Calculated properties

HSE06@PBE run on monoclinic ordered Sn₀.₂₅Si₀.₇₅O₂ (C2), in the GeSi₃O₈ lattice finished: calculated smallest direct gap = 5.401 eV
PET-MAD-S 1.6 (machine-learned potential) run on trigonal ordered Sn₀.₅Si₀.₁₂₅Ge₀.₃₇₅ (P3m1), +3% biaxial strain in (0001), no Poisson relaxation finished: elastic strain energy = 18.40 meV atom⁻¹, average in-plane stress (σ_xx + σ_yy)/2 (tensile > 0) = 3.251 GPa
DFT-PBE run on Dy2MnNi2Si5 (Ibam) finished: cell length a = 9.649 Å, b lattice parameter = 11.25 Å, unit-cell edge length c = 5.555 Å
PET-OMAD-S+D3(BJ) (machine-learned potential) run on monoclinic CuYCl₄ (P2/m) finished: ΔE_f = -1.67 eV/atom
PBE+U run on tetragonal MnZnCr₄O₈ (I-4m2) finished: net magnetization = 0.00 μB per atom
DFT-r2SCAN run on monoclinic AuCu₃Sn₄ (C2), ε_biax = -1% in the (001) plane finished: DOS near E_F (about ±0.4 eV) = 0.314 states/eV per atom, elastic strain energy = 1.805 meV atom⁻¹, average in-plane stress (σ_xx + σ_yy)/2 (tensile > 0) = -1.507 GPa
DFT-r2SCAN run on orthorhombic MoReS₂Te₂ (Imm2) finished: volume per atom = 22.2 Å^3/atom
vdW-DF-C09 run on hexagonal ordered InGa₀.₅Al₀.₅S₃ (P-6m2) finished: ΔE_f = -0.88 eV/atom